DFT results

IrSrF$_6$ (#148) was studied in r²SCAN, where its magnitude of m$_s$(Ir) with SOC equals 0.09 μ_B and its total spin magnetization with SOC equals 0.18 μB per formula unit. Pd$_2$Cr (#71) was studied in r2SCAN + SOC, where its MAE/V equals 1.36 MJ/m³ and its E$_{MAE}$ equals 0.38 meV per magnetic atom.